DFT results

| compound | symmetry | case | theory | result | expt. |
|---|---|---|---|---|---|
| LiAgMnS2 | I2_12_12_1 | - | BEEF-vdW | magnetic moment 0.00 μB/atom | - |
| ThFe4P2 | P4_2/mnm | - | DFT-r2SCAN | magnetic moment 1.39 μB/atom | - |
| BiPdO2Cl | I4mm | - | r²SCAN+rVV10 | density 7.78 g/cm³; cohesive energy 3.73 eV/atom | - |
| SiPN | Pnma | - | HSEsol | calculated least direct gap 3.12 eV; density 2.93 g/cm³; energy above competing phases 138 meV/atom | - |
| CeCo3B2 | P6/mmm | - | DFT-PBEsol | log10 of the Kondo temperature in K 4.1; share of the time for which Ce's 4f shell is empty, in the Kondo model 48 %; mean strength of the 4f shell's mixing over the 3 eV below the Fermi level 294 meV | - |
| NaTiCl3 | Fddd | element: Ti | r²SCAN+U+V | mean U by linear response in r2SCAN 4.49 eV; mean V to the ligands by linear response in r2SCAN 0.22 eV | - |
| Ba3Pb2Bi2O12 | P4/mmm | - | DFT-r2SCAN | formation energy -1.64 eV/atom | - |
| Ca3Tl | Fm-3m | - | DFT-r2SCAN | formation energy -0.21 eV/atom | - |
| La2AlCrO6 | Fm-3m | - | DFT-r2SCAN | magnetic moment 0.00 μB/atom | - |
| LiMg2AlO4 | I4/mmm | - | DFT-r2SCAN | volume 8.6 Å³/atom | - |
| La2Rh2In | P4/mbm | - | DFT-r2SCAN | calculated band gap 0.00 eV | - |
| AlN | F-43m | - | DFT-r2SCAN | density 3.26 g/cm³; energy above competing phases 24 meV/atom; cohesive energy 5.80 eV/atom | AlN (2H, P63mc): density 3.26 g/cm³; AlN (P63mc): cohesive energy 5.76 eV per atom (heats of formation) |